## monoclinic Al1 N6 Sc4 Y1 [C2/m]
DFT-PBEsol results
remark: doubtful: the gap is so narrow that the bands may be crossed or inverted
computed energy band gap: 0.1 eV